According to PBEsol, tetragonal (P42/nmc) HfO2 with Sr on 3.12% of the cation sites and compensating vacancies on 1.56% of the O sites (clamped to the polar phase's (111) plane at +3% biaxial strain, in its own lowest orientation, one quasi-random Hf31SrO63 cell) (remark: the same calculation in r2SCAN+rVV10 missed its lab check; the tetragonal cell is distorted, and is tetragonal only on average) has an energy relative to the polar o-phase (Pca2_1) film of 10.0 meV per formula unit.
According to r2SCAN+rVV10, Gd-doped antipolar orthorhombic Pbca ZrO$_2$ with 6.25% Gd on the cation sites and 1.56% charge-compensating O vacancies on the O sites (film constrained in plane to the (001) net of the polar phase, biaxially strained by -1%, own lowest-energy orientation, alloy modeled by one Zr$_{30}$Gd$_2$O$_{63}$ SQS) (remark: not checked against measurements) has an energy relative to the polar o-phase (Pca2_1) film of -11.8 meV per formula unit.
At the r²SCAN level, the non-polar Pbcn phase of HfO$_2$ (in-plane lattice fixed to the polar phase's (001) plane at +2% biaxial strain, most stable orientation of this phase) (remark: not checked against measurements) shows an energy relative to the polar o-phase (Pca2_1) film of 80.6 meV per formula unit.
At the r²SCAN level, ZrO$_2$ in the antipolar Pbca structure with a cation-site Ti doping level of 6.25% (film constrained in plane to the (001) net of the polar phase, biaxially strained by +2%, own lowest-energy orientation, alloy modeled by one Zr$_{30}$Ti$_2$O$_{64}$ SQS) (remark: not checked against measurements) shows an energy relative to the polar o-phase (Pca2_1) film of 4.4 meV per formula unit.